First-principles data

orthorhombic Ca-Pt-Au compound Ca2PtAu (Amm2) by MVS => near-Fermi-level density of states (DOS, window half-width ≈ 0.2 eV) 0.342 states/eV per atom, mean Fermi velocity ⟨v_F⟩ 7.091 10⁵ m/s
orthorhombic Ta-Rh compound Ta2Rh3 (Fdd2), (0 1 0) surface, 13.1-Å-thick slab by r2SCAN => near-Fermi-level density of states (DOS, window half-width ≈ 0.2 eV) 0.837 states/eV per atom
ScRh3 (Pm-3m), (111) surface, 6.7 Å film by r²SCAN+SOC => near-Fermi-level density of states (DOS, window half-width ≈ 0.2 eV) 1.120 states/eV per atom
In5N3As2 (R-3m), (11-20) surface, 6.9 Å film by r2SCAN => near-Fermi-level density of states (DOS, window half-width ≈ 0.2 eV) 0.235 states/eV per atom
Mg2PdAl (P63/mmc) by vdW-DF-C09 => near-Fermi-level density of states (DOS, window half-width ≈ 0.2 eV) 0.320 states/eV per atom
tetragonal hafnium vanadium carbide (Hf4VC5) (I4/mmm), (1 1 0) surface, 9.1-Å-thick slab by HSE06 => near-Fermi-level density of states (DOS, window half-width ≈ 0.2 eV) 0.171 states/eV per atom
monoclinic Ta-Nb compound Ta8Nb3 (C2/m), (1 0 0) surface, 7.7-Å-thick slab by HSE06 => near-Fermi-level density of states (DOS, window half-width ≈ 0.2 eV) 0.884 states/eV per atom
tetragonal Sc5GeS4 (I4/m), (0 0 1) surface, 10.4-Å-thick slab by r2SCAN => near-Fermi-level density of states (DOS, window half-width ≈ 0.2 eV) 0.387 states/eV per atom
ScHfP2 (I41/amd) by r²SCAN+SOC => near-Fermi-level density of states (DOS, window half-width ≈ 0.2 eV) 0.323 states/eV per atom
orthorhombic zirconium niobium antimonide (ZrNbSb) (Pnma), (1 0 0) surface, 3.7-Å-thick slab by PBEsol (remark: doubtful) => near-Fermi-level density of states (DOS, window half-width ≈ 0.2 eV) 1.143 states/eV per atom
monoclinic hafnium tungsten carbide (Hf3WC4) (C2/m) by r²SCAN+SOC => near-Fermi-level density of states (DOS, window half-width ≈ 0.2 eV) 0.281 states/eV per atom
orthorhombic scandium gold silicide (ScAu2Si) (Cmcm) by LDA (VWN) => near-Fermi-level density of states (DOS, window half-width ≈ 0.2 eV) 0.408 states/eV per atom